[HSE06 hybrid DFT] RhCuZn2Sb2 (#122): calculated band gap = 0.00 eV
[r2SCAN meta-GGA] YLF (LiYF4): electronic permittivity by r2SCAN = 2.24
[r2SCANh] ZnWN2 (#186): net magnetic moment = 0.00 μB per atom
[r2SCAN meta-GGA] NaCd3O4 (Pm-3m), neutral O vacancy, O-rich: formation energy = 0.20 eV
[DFT (PBEsol)] Li2ZnF4 (#227): formation energy = -2.66 eV per atom
[r2SCAN meta-GGA] Cu4Ti3O8 (R-3m): formation energy = -2.10 eV per atom
[HSE06 hybrid DFT] La2MoO6 (#121): electronic permittivity = 3.64, lowest optical vibration at Γ = 56 cm⁻¹, highest vibration at Γ, with the longitudinal shift = 992 cm⁻¹
[r2SCAN meta-GGA] ordered Rb1.75Li0.25Pb2O3 (#1): formation energy = -1.38 eV per atom
[r2SCAN+rVV10] GaAlO3 (#33): bulk modulus = 214 GPa
[r2SCAN+rVV10] CuGeAsTe (#10): calculated band gap = 0.00 eV
[r2SCAN meta-GGA] NbW2B (Pmmn): formation energy = -0.42 eV per atom
[r2SCANh] CuGa15As15I (#8): volume = 23.0 Å³ per atom
[r2SCAN meta-GGA] ScZrCu2As3 (#186): net magnetic moment = 0.00 μB per atom
[r2SCAN meta-GGA] Ac11Cr4ThN20 (#75): volume = 16.2 Å³ per atom
[r2SCAN meta-GGA] Pd6GaSb (#123): bulk modulus = 171 GPa
[r2SCAN meta-GGA] KSc5Ir4Au2 (P4/mmm): volume = 18.5 Å³ per atom
[r2SCAN+rVV10] KTe4 (#14), H at an interstitial site (H_{i}): binding energy of one added H atom = -0.89 eV, volume that one added H atom takes up = 8.9 Å³, change of the cell's net moment with one H atom added = 0.00 μB
[r2SCAN+rVV10] Ta5SbSe3 (#8): density = 12.33 g/cm³, energy above competing phases = 78 meV/atom, cohesive energy = 6.34 eV/atom, states at Fermi level = 0.38 per eV per atom
[r2SCAN meta-GGA] Pb3HfO8 (#13): hole self-trapping energy = 0.46 eV, depth of the self-trapped hole's level = 1.15 eV
[DFT (PBEsol)] Co3Ge2 (#62): density = 8.89 g/cm³, energy above competing phases = 0 meV/atom, states at Fermi level = 0.80 per eV per atom
[r2SCAN meta-GGA] Ba3CdRu2O9 (#194): formation energy = -2.08 eV per atom
[r2SCAN meta-GGA] AlTi7N8 (#225): elongation of the equilibrium shape = 1, flatness of the equilibrium shape = 1, share of the equilibrium shape on its main form of face = 100 %, mean surface energy of the equilibrium shape = 1.50 J/m², formation energy of a 5 nm particle = -1.702 eV per atom
[r2SCAN meta-GGA] Nb6AlPb (#51): volume = 19.4 Å³ per atom
[r2SCAN meta-GGA] BaTi30Mo6N39 (P-31m): calculated band gap = 0.00 eV